amorphous SiO2 surface model (OH coverage = 4.1 nm⁻²), band of the rock of CH3 bonded to Si (mixed with the antisymmetric Si-C stretch of CH3 bonded to Si; the 3rd highest in wavenumber of 3 such; 3 modes per cell) at the reacting site after the step O-H* + SiMe3(OEt) → O-SiMe3* + EtOH, cell covering 1.5 square nanometres / r²SCAN+rVV10 (remark: one small patch, and a learned potential made the glass; the product may have lower forms) / participation of the named motion in the band 70 %
β-Si3N4(0001) with 6.0 NH2/nm² and 6.0 NH/nm², band of the Si-N stretch of NH2 bonded to Si (mixed with the motion of the slab's own bonds; one mode per cell) at the reacting site after the step N-MoF5* + NH3 → N-MoF4(NH2)* + HF (earlier: MoF6 binds at N-H and loses F as HF; one surface proton had also moved), cell covering 1.5 square nanometres / r²SCAN+rVV10 (remark: the product may have lower forms; less sure, as it couples to atoms that were held) / participation of the named motion in the band 69 %
Si(111) with each topmost Si atom capped by a single H, band of the rock of CH3 bonded to Si (mixed with the antisymmetric Si-C stretch of CH3 bonded to Si; the 2nd highest in wavenumber of 3 such; 2 modes per cell) at the reacting site after the step Si-H* + SiMe3(NMe2) → Si-SiMe3* + HNMe2, cell covering 1.2 square nanometres / r²SCAN+rVV10 (remark: the product may have lower forms) / participation of the named motion in the band 56 %
AlN(10-10) passivated with one NH2 group on every outermost Al and one H atom on every outermost N, band of the twist of NH2 bonded to Al and Hf (mixed with the wag of NH2 bonded to Al and Hf; one mode per cell) at the reacting site after the step N-H* + Hf(NMe2)4 → N-Hf(NMe2)3* + HNMe2, cell covering 0.9 square nanometres / r²SCAN+rVV10 (remark: noisy force constants; the product may have lower forms) / participation of the named motion in the band 52 %
hydroxylated α-Al2O3(0001) surface with 15.3 bridging OH groups per nm², band of the bend of CH bonded to two C and Hf (mixed with the C-C stretch of CH bonded to two C; the 3rd highest in wavenumber of 8 such; one mode per cell) at the reacting site after the step O-H* + Hf(MeCp)2Me(OMe) → O-Hf(MeCp)2(OMe)* + CH4, cell covering 1.4 square nanometres / r²SCAN+rVV10 (remark: the product may have lower forms) / participation of the named motion in the band 43 %
hydroxylated monoclinic HfO2(-111) slab carrying 2.3 bridging and 2.3 terminal OH groups per square nanometer, band of the bend of OH bonded to two Hf (mixed with the rock of CH3 bonded to Si; the lower in wavenumber of 2 such; one mode per cell) at the reacting site after the step O-H* + SiMe3Cl → O-SiMe3* + HCl, cell covering 1.3 square nanometres / r²SCAN+rVV10 (remark: the product may have lower forms) / participation of the named motion in the band 49 %